DFT results

[transition-state theory on optB88-vdW//r2SCAN+rVV10] SiO2 (amorphous, Si-CH3 surface density 4.1/nm²), HfCl4 adsorbed, 1.45 nm² slab cell, gas phase at 10 Pa (remark: not checked against measurements; one patch of a glass that a learned potential made; the slab may have a lower form): common logarithm of the fraction of sites occupied by the intact molecule at equilibrium at 250 °C, disregarding reactions = -4.2
[transition-state theory on optB88-vdW//r2SCAN+rVV10] clean Ru(0001) surface, (1-ethyl-1,4-cyclohexadiene)(ethylbenzene)ruthenium adsorbed on a full inhibitor layer of 3-hexyne (bound by hexyne → C6H9* + ½ H2; 3.2 per nm²), less one molecule per cell,, 1.57 nm² slab cell, gas phase at 10 Pa (remark: not checked against measurements; with estimated vibrations): common logarithm of the fraction of sites occupied by the intact molecule at equilibrium at 250 °C, disregarding reactions = -7.8
[transition-state theory on HSE06-D3(BJ)//r2SCAN+rVV10] amorphous MoO3 surface bearing 4.1 OH groups per square nanometer, a model of the native oxide on Mo metal, aniline adsorbed, 1.46 nm² slab cell, gas phase at 10 Pa (remark: not checked against measurements; an electron probably moves on adsorption; one patch of a glass that a learned potential made; the adsorbed molecule is an ion): common logarithm of the fraction of sites occupied by the intact molecule at equilibrium at 250 °C, disregarding reactions = -0.4
[transition-state theory on rev-vdW-DF2//r2SCAN+rVV10] amorphous Si3N4 with surface densities of 4.3 NH2 and 4.3 NH per nm², MoO2Cl2 adsorbed on a full inhibitor layer of 1,2-ethanedithiol (bound by ethanedithiol + NH2* → C2H5S2* + NH3; 3.4 per nm²), 1.16 nm² slab cell, gas phase at 10 Pa (remark: not checked against measurements; one patch of a glass that a learned potential made; the reference layer relaxed to a lower form; the slab has a lower form; with estimated vibrations): common logarithm of the fraction of sites occupied by the intact molecule at equilibrium at 400 °C, disregarding reactions = -10.1
[transition-state theory on r2SCAN+rVV10] OH-terminated amorphous Al2O3 (7.2 OH nm⁻²), MoCl5 adsorbed on a full inhibitor layer of aniline (bound by aniline + OH* → C6H6N* + H2O; 4.5 per nm²), less one molecule per cell,, 1.11 nm² slab cell, gas phase at 10 Pa (remark: not checked against measurements; one patch of a glass that a learned potential made; the adsorbed precursor has a lower state, perhaps behind a barrier; the slab has a lower form; with estimated vibrations): common logarithm of the fraction of sites occupied by the intact molecule at equilibrium at 400 °C, disregarding reactions = -8.0
[transition-state theory on optB88-vdW//r2SCAN+rVV10] OH-terminated amorphous HfO2 (6.7 OH nm⁻²), butanal adsorbed, 1.19 nm² slab cell, gas phase at 10 Pa (remark: not checked against measurements; one patch of a glass that a learned potential made): common logarithm of the fraction of sites occupied by the intact molecule at equilibrium at 250 °C, disregarding reactions = -2.5
[transition-state theory on HSE06-D3(BJ)//r2SCAN+rVV10] hydroxylated m-ZrO2(-111) with 4.5 bridging OH/nm², MoCl5 adsorbed on a full inhibitor layer of trimethoxy(propyl)silane (bound by Si(nPr)(OMe)3 + H* → SiC5H13O2* + CH4O; 2.3 per nm²), 1.33 nm² slab cell, gas phase at 10 Pa (remark: not checked against measurements; with estimated vibrations): common logarithm of the fraction of sites occupied by the intact molecule at equilibrium at 400 °C, disregarding reactions = -8.6
[transition-state theory on rev-vdW-DF2//r2SCAN+rVV10] bare TiN(100), MoO2Br2 adsorbed on a full inhibitor layer of butanethiol (bound by BuSH → C4H9S* + ½ H2; 5.6 per nm²), less one molecule per cell,, 1.78 nm² cell, gas at 10 Pa (remark: not checked against measurements; it binds more strongly between the inhibitors; its electronic state is in doubt; rates may be too high at low temperature; the reference layer relaxed to a lower form; with estimated vibrations): common logarithm of the fraction of sites occupied by the intact molecule at equilibrium at 400 °C, disregarding reactions = -11.0